DFT results

TASK gives a Ge dangling bond (backed by two Si and one Ge) near the interface of SiO2 on relaxed Si0.75Ge0.25(001) (0.9 Å into the Si0.75Ge0.25 from interface 1) (remark: one site in one model; one charge is only metastable; the same calculation in HSE06 failed its lab check on Si and SiC) a (+1/0) charge transition level above the VBM of Si0.75Ge0.25 of -0.62 eV.